First-principles data

Crystal, Case, Method, Remark, Result
zinc-blende indium phosphide, "complex formed by a P-on-In antisite and a Be atom occupying an In lattice site, charge +1, atom: P with 4 P at 2.24 to 2.26 Å, part of the defect", PBEsol ΔSCF on r²SCAN geometries, "such values missed their lab check, which had only other elements; one k-point can split like atoms by about 0.3 eV", P 2p core-electron binding energy shift (ΔCEBE) relative to the pristine lattice 3.12 eV
m-hafnium oxide, "complex formed by a Sc atom occupying a Hf lattice site and a C atom occupying an O lattice site, charge +1, at a 3-fold site of O, C1 symmetry, atom: the defect's C, with 1 O, 1 Sc and 2 Hf as neighbours", r²SCAN, the ground state's spin is unsure, Einstein frequency along the stiffest axis (all other atoms fixed) 990 cm-1; single-atom vibrational frequency along the axis of intermediate stiffness with all other atoms frozen 439 cm-1; lowest vibrational wavenumber from the single-atom partial Hessian (all other atoms frozen) 406 cm-1
reaction Ru(PhEt)(chd)* + O* → Ru(cyclo[CH2CHCHCHCHCH])(PhEt)* + OH* on Ru(10-11), "PhEt: ethylbenzene, chd: 1,3-cyclohexadiene", rev-vdW-DF2, "this method missed its lab check; an adsorbed state has a lower form, perhaps behind a barrier; a lower path, on which other bonds change too, may exist", activation barrier with respect to the separately adsorbed reactants 2.08 eV
formation of cyclo[CCHCHCHCH]* and H* from a chemisorbed Cp ligand on Cu(111), -, harmonic transition-state theory on r²SCAN+rVV10//rev-vdW-DF2, the same calculation in rev-vdW-DF2 missed its lab check on barriers, "log10(k1/s⁻¹), forward step, T = 200 °C -5.5; log10(k1/s⁻¹), forward step, T = 300 °C -2.3; log10(k1/s⁻¹), forward step, T = 400 °C 0.0; log10 of the reverse rate constant in s⁻¹ at 300 °C, per site at unit coverages 6.5"